Simulation summary

[HSE06-D3(BJ)//r2SCAN+rVV10] amorphous HfO2 with 6.7 OH per nm², reaction [C4H9S]* + ZrCp(NMe2)3 → NMe2* + [C4H9S]Zr(C5H5)(NMe2)2 (ZrCp(NMe2)3 = (cyclopentadienyl)tris(dimethylamido)zirconium) at a full inhibitor layer of butanethiol (bound by BuSH + OH* → C4H9S* + H2O; 3.3 per nm²), 1.19 nm² cell (remark: not checked against measurements; from a constrained structure, not a true saddle; one patch of a glass that a learned potential made): transition-state energy (relative to the separated reactants) = 0.50 eV, activation barrier (from the adsorbed state) = 1.33 eV